DFT results

Formula	System	Theory	Remark	Result
Ga2Cl6/α-cristobalite SiO2(101), single-silanol density 4.9 nm⁻²	coverage 0.61 × 10¹⁴ cm⁻², molecular state	r2SCAN+rVV10	partly dissociated, with a bond stretched by over 18%	d_min(Ga_ads-O_surf) 1.98 Å; smallest H-acceptor separation among surface-donated O-H···Cl hydrogen bonds 2.21 Å; maximum change in Ga–Cl bond length upon adsorption 1.404 Å
GaEt3 adsorbed on hydroxylated monoclinic ZrO2(-111), with 4.5 bridging OH per nm²	coverage 0.75 per nm², intact	r2SCAN+rVV10	a bond of the surface opens	d_min(Ga_ads-O_surf) 2.02 Å; maximum change in Ga–C bond length upon adsorption 0.057 Å
GaEt3 adsorbed on amorphous InGaZnO4 with 6.9 OH per nm²	coverage 0.86 per nm², intact	r2SCAN+rVV10	one small patch, and a learned potential made the glass; the surface is metastable, as it has a lower form	d_min(Ga_ads-O_surf) 2.07 Å; maximum change in Ga–C bond length upon adsorption 0.034 Å